Computed values

MoCu2 (I4/mmm); HSEsol; elastic Debye temperature 384.6 K
Fe2NbZr2 (Immm); PBEsol; elastic Debye temperature 261.5 K
H2PbSr3 (Cmcm), constrained to the Ca3PbH2 lattice; HSE06; elastic Debye temperature 246.8 K
In3Al2N3As2 (Cm); PET-OMat-S (machine-learned potential); elastic Debye temperature 355.3 K
HgNa2SSe3Sn (Cm); PBEsol; elastic Debye temperature 141.6 K
BaClPPb (R3m); PBEsol; elastic Debye temperature 164.3 K
AsCaP2 (P-1); HSE06; elastic Debye temperature 360.7 K
RhAu4 (Immm); PBEsol; elastic Debye temperature 198.8 K